compound  symmetry  functional  remark  result  lab value
Li3Ru2F12  Cmm2  r²SCAN+rVV10  -  max. atomic moment 1.44 μ_B; magnetic polarization J 0.30 T; abs(P(E_F)) 100 %; min(E_non-FM) − E_FM 0.1 meV per magnetic atom  -
LaCrOS2  Pnma  r²SCAN+rVV10  -  max. atomic moment 2.41 μ_B; magnetic polarization J 0.40 T; min(E_non-FM) − E_FM 1 meV per magnetic atom  -
antiperovskite Mn3ZnC  -  DFT-PBE  -  max. atomic moment 2.09 μ_B; magnetic polarization J 1.40 T; abs(P(E_F)) 34 %; min(E_non-FM) − E_FM 44 meV per magnetic atom  ordered moment 1.6 μB (cubic, for Mn, ferromagnetic cubic phase, between 233 K and 380 K), saturation moment per atom 0.942 μB (cubic perovskite, ferromagnetic cubic phase, extrapolated from 231 K)
barium silver iron oxide Ba2AgFeO4  P4/mmm  DFT-r2SCAN  -  max. atomic moment 3.77 μ_B; magnetic polarization J 0.00 T; min(E_non-FM) − E_FM -220.6 meV per magnetic atom  -
lithium thallium iron chloride LiTl2FeCl6  P-3m1  r²SCAN+U+rVV10  -  max. atomic moment 4.05 μ_B; magnetic polarization J 0.00 T; min(E_non-FM) − E_FM -7 meV per magnetic atom  -
rock-salt MnO  Fm-3m  r²SCAN+U  -  max. atomic moment 4.25 μ_B; magnetic polarization J 0.00 T; min(E_non-FM) − E_FM -71 meV per magnetic atom  ordered moment 4.58 μB (for Mn)
Ruddlesden-Popper K3Mn2F7  -  r²SCAN+U  -  max. atomic moment 4.22 μ_B; magnetic polarization J 0.00 T; min(E_non-FM) − E_FM -28 meV per magnetic atom  -
sodium lanthanum cobalt phosphide NaLaCo4P4  P4/mmm  DFT-r2SCAN  the magnetic order is undecided  max. atomic moment 0.58 μ_B; magnetic polarization J 0.19 T; abs(P(E_F)) 14 %; min(E_non-FM) − E_FM 0.0 meV per magnetic atom  -
FeMoO(PO4)  Imma  r²SCAN+U  -  max. atomic moment 3.45 μ_B; magnetic polarization J 0.00 T; min(E_non-FM) − E_FM -122 meV per magnetic atom  -
sodium copper manganese selenide NaCuMnSe2  P2_1/m  DFT-r2SCAN  -  max. atomic moment 4.11 μ_B; magnetic polarization J 0.00 T; min(E_non-FM) − E_FM -187 meV per magnetic atom  -
CdZn2V6O12  I-4  r²SCAN+U  -  max. atomic moment 1.50 μ_B; magnetic polarization J 0.00 T; min(E_non-FM) − E_FM -17 meV per magnetic atom  -
TiMo2Al intermetallic  Fm-3m  DFT-r2SCAN  -  max. atomic moment 0.26 μ_B; magnetic polarization J 0.18 T; abs(P(E_F)) 12 %; min(E_non-FM) − E_FM 4 meV per magnetic atom  -
Na2MnTeO6  P-31c  DFT-PBE  -  max. atomic moment 2.38 μ_B; magnetic polarization J 0.00 T; min(E_non-FM) − E_FM -8 meV per magnetic atom  -
cobalt aluminum fluoride Co2Al3F15  P2/m  r²SCAN+U  -  max. atomic moment 3.13 μ_B; magnetic polarization J 0.00 T; min(E_non-FM) − E_FM -105 meV per magnetic atom  -
Zr6PbBi intermetallic  P-4m2  DFT-r2SCAN  -  max. atomic moment 0.22 μ_B; magnetic polarization J 0.07 T; abs(P(E_F)) 0.0 %; min(E_non-FM) − E_FM 4 meV per magnetic atom  -
MnFe2B3  Pnma  DFT-r2SCAN  -  max. atomic moment 2.42 μ_B; magnetic polarization J 1.52 T; abs(P(E_F)) 12 %; min(E_non-FM) − E_FM 48 meV per magnetic atom  -
Hf8Fe11Co4Zn intermetallic  Pmm2  DFT-r2SCAN  -  max. atomic moment 2.63 μ_B; magnetic polarization J 0.84 T; abs(P(E_F)) 8 %; min(E_non-FM) − E_FM 34 meV per magnetic atom  -
lithium iron ruthenium oxide Li4Fe3RuO8  R-3m  r²SCAN+U  -  max. atomic moment 3.94 μ_B; magnetic polarization J 1.28 T; abs(P(E_F)) 100 %; min(E_non-FM) − E_FM 10 meV per magnetic atom  -
Ag7ZrF15  Cm  DFT-r2SCAN  -  max. atomic moment 0.52 μ_B; magnetic polarization J 0.00 T  -
potassium ruthenium oxide KRuO3  R-3  DFT-r2SCAN  -  max. atomic moment 1.37 μ_B; magnetic polarization J 0.00 T; min(E_non-FM) − E_FM -262 meV per magnetic atom  -
cesium sodium iron fluoride Cs2NaFeF6  Fm-3m  DFT-r2SCAN  -  max. atomic moment 4.04 μ_B; magnetic polarization J 0.00 T; min(E_non-FM) − E_FM -1 meV per magnetic atom  -
chromium hafnium tantalum oxide CrHfTaO6  P312  DFT-PBE  -  max. atomic moment 2.32 μ_B; magnetic polarization J 0.00 T; min(E_non-FM) − E_FM -4 meV per magnetic atom  -
potassium sodium manganese oxide KNaMn2O4  C2/m  r²SCAN+U+rVV10  -  max. atomic moment 3.33 μ_B; magnetic polarization J 0.00 T; min(E_non-FM) − E_FM -46 meV per magnetic atom  -
silver technetium chloride AgTcCl6  Pc  r²SCAN+rVV10  -  max. atomic moment 1.77 μ_B; magnetic polarization J 0.13 T; abs(P(E_F)) 100 %; min(E_non-FM) − E_FM 17.8 meV per magnetic atom  -